First-principles data

Compound; Symmetry; Method; Result
C6H14Cl6N2Pt; R-3m, #166; r2SCAN+rVV10; "electron mass (in the ab plane) 5.7 m_e; electron mass (along c) 17 m_e"
Cd4OF6; P42/nmc, #137; DFT-r2SCAN; "electron mass (in the ab plane) 0.37 m_e; electron mass (along c) 0.39 m_e"
Li2PuF6; P-31m, #162; DFT-r2SCAN; electron mass (along c) 34 m_e
MnAs3O9; C2221, #20; r2SCAN+U; "electron mass (along b) 0.69 m_e; electron mass (along a) 0.80 m_e"
CmVO4; I41/amd, #141; DFT-r2SCAN; "electron mass (in the ab plane) 1.4 m_e; electron mass (along c) 1.1 m_e"
demicheleite-(Br) (bismuth sulfobromide); Pnma, #62; r2SCAN+rVV10; "electron mass (along b) 0.27 m_e; electron mass (along c) 0.63 m_e; electron mass (along a) 1.4 m_e"
Tl2HgNpBr6; R3; r2SCAN+rVV10; electron mass (in the ab plane) 22 m_e
Tl2BaPaF8; I-4m2, #119; DFT-r2SCAN; electron mass (along c) 27 m_e
N2S4O2; P-1; r2SCAN+rVV10; "electron mass (at 11° from a) 1.5 m_e; electron mass (at 15° from c) 2.5 m_e; electron mass (at 6° from the normal to the ac plane) 34 m_e"
Zn2GeAs4; Pnma, #62; DFT-r2SCAN; "electron mass (along b) 0.21 m_e; electron mass (along a) 0.23 m_e; electron mass (along c) 0.60 m_e"
Rb2ZnGeS4; Fddd, #70; r2SCAN+rVV10; "electron mass (along c) 0.55 m_e; electron mass (along a) 0.70 m_e; electron mass (along b) 0.86 m_e"
Na2ZnGeS4; I-4, #82; DFT-r2SCAN; "electron mass (in the ab plane) 0.37 m_e; electron mass (along c) 0.41 m_e"
Na3Ca2NbO6; Fddd, #70; DFT-r2SCAN; "electron mass (along a) 1.1 m_e; electron mass (along c) 2.3 m_e; electron mass (along b) 3.0 m_e"
K3Tm2ScSe6; C2/m; r2SCAN+rVV10; "electron mass (along b) 0.54 m_e; electron mass (at 3° from a) 0.56 m_e; electron mass (at 3° from the normal to the ab plane) 0.94 m_e"
Ca2P6O17; P21, #4; DFT-r2SCAN; "electron mass (at 10° from a) 0.64 m_e; electron mass (across that direction) 0.55 m_e"
HgCdS2; P-4m2; r2SCAN+rVV10; "electron mass (in the ab plane) 0.088 m_e; electron mass (along c) 0.091 m_e"
Rb3BiCl6; P21/c, #14; r2SCAN+rVV10; "electron mass (along b) 1.4 m_e; electron mass (at 3° from a) 2.8 m_e; electron mass (at 3° from the normal to the ab plane) 5.9 m_e"
RaSbO2At; Cmcm; r2SCAN+rVV10; "electron mass (along c) 0.60 m_e; electron mass (along a) 0.83 m_e; electron mass (along b) 0.87 m_e"
C12H10Br2O3; P-1, #2; r2SCAN+rVV10; "electron mass (at 9° from c) 6.1 m_e; electron mass (at 16° from b) 9.7 m_e; electron mass (at 16° from the normal to the bc plane) 14 m_e"
CsHIF; Cm, #8; r2SCAN+rVV10; "electron mass (at 13° from the normal to the bc plane) 0.34 m_e; electron mass (along b) 0.37 m_e; electron mass (at 13° from c) 0.43 m_e"
Rb2CrH5; P4/mmm; DFT-r2SCAN; "electron mass (in the ab plane) 11 m_e; electron mass (along c) 0.37 m_e"
Na2Ba4Mo2O11; Amm2, #38; DFT-r2SCAN; "electron mass (along a) 2.1 m_e; electron mass (along c) 2.2 m_e; electron mass (along b) 2.8 m_e"
SrCa2MnCl8; P2/m, #10; r2SCAN+U+rVV10; "electron mass (along b) 1.9 m_e; electron mass (at 2° from [101]) 4.8 m_e; electron mass (along [10−1]) 16 m_e"
BaAc2MnS5; I4/mcm, #140; r2SCAN+rVV10; "electron mass (in the ab plane) 0.47 m_e; electron mass (along c) 0.82 m_e"